[the RPA on the bulk modulus (on r2SCAN's orbitals)] ReTaHf (Imma): bulk modulus by the RPA = 214 GPa
[DFT-r2SCAN] Gd2O2Te (I4/mmm): largest atomic moment = 6.85 μB, magnetisation = 0.00 T, lead of parallel spins over the best other order = -6 meV per magnetic atom
[DFT-r2SCAN] Ga10NiLa2 (I4/mmm): volume = 19 Å³/atom
[r2SCAN+U] V2Al2O7 (C2/c): calculated band gap = 0.9 eV
[DFT-r2SCAN] (010) ZnHf3O surface (Cmcm): work function = 3.6 eV
[diffusion Monte Carlo on cohesion (with LDA's fixed nodes)] Ba2PCl (R-3m): cohesive energy by diffusion Monte Carlo = 4.04 eV per atom
[r2SCAN+rVV10] Li2RbSb (Pmmn): formation energy = -0.7 eV/atom
[r2SCAN+D4] C7H7N2SBr (C2/c): density = 1.76 g/cm³, energy above competing phases = 244 meV/atom